DFT results

* the reaction Ta(CH3)Cl4* → TaCl4* + CH3* on Al-terminated Al3Ta(110): rev-vdW-DF2 Ta-C distance in the transition state (breaking bond) 3.00 Å, magnitude of the transition state's imaginary frequency (rigid slab) 111 cm-1, net Bader charge on the adsorbate in the transition state -2.23 e, zero-point correction to the forward barrier 0.00 eV
* reaction TaCp(CO)* → Ta(Cp)* + CO* on Si-terminated TaSi2(10-12): rev-vdW-DF2 Ta-C distance in the transition state (breaking bond) 2.34 Å, magnitude of the transition state's imaginary frequency (rigid slab) 153 cm-1, net Bader charge on the adsorbate in the transition state 0.03 e, zero-point correction to the forward barrier -0.02 eV
* reaction Ta(Cp)* → Ta* + (Cp)* on N-terminated ε-TaN(10-11): rev-vdW-DF2 (remark: the saddle has no imaginary mode on a rigid slab) Ta-C distance in the transition state (breaking bond) 3.11 Å, net Bader charge on the adsorbate in the transition state -0.45 e, zero-point correction to the forward barrier -0.09 eV